DFT results

Calculations on AgBiTe2 in P3m1 with DFT-PBEsol yield a formation energy of -0.13 eV/atom.
With r2SCAN+D4, we obtain for P4S3Br2 in P21/m a formation energy of -0.18 eV/atom.
With r2SCAN+rVV10, we obtain for PaSbTe in P4/nmm a formation energy of -0.87 eV/atom.
Calculations on CoFe2S4 in Pban with DFT-r2SCAN yield a formation energy of -0.47 eV/atom.
Calculations on Cu2PtBr6 in P-31m with r2SCAN+rVV10 yield a formation energy of -0.32 eV/atom.
Calculations on BaMn3S4 in P2/c with DFT-PBE yield a formation energy of -1.05 eV/atom.
With DFT-r2SCAN, we obtain for Cs4GeSi3 in Cc a formation energy of -0.19 eV/atom.
With DFT-r2SCAN, we obtain for Rb3Pt4Tl2In in Cmmm a formation energy of -0.23 eV/atom.
With r2SCAN+U, we obtain for CuVF8 in P-1 a formation energy of -2.18 eV/atom.
With DFT-r2SCAN, we obtain for TlPb2SbTe4 in R-3m a formation energy of -0.36 eV/atom.
With DFT-PBE, we obtain for ThZnGe in P63/mmc a formation energy of -0.61 eV/atom.
With DFT-PBE, we obtain for BaHf(BO3)2 in P21/m a formation energy of -2.90 eV/atom.
Calculations on SrSn2ICl5 in Ama2 with r2SCAN+rVV10 yield a formation energy of -1.67 eV/atom.
With DFT-PBE, we obtain for La3TiBi5 in P63/mcm a formation energy of -0.80 eV/atom.
Calculations on MoRu3Ga2 in P-3m1 with DFT-r2SCAN yield a formation energy of -0.28 eV/atom.
With r2SCAN+U, we obtain for ZnNiCo3O8 in Cm a formation energy of -1.02 eV/atom.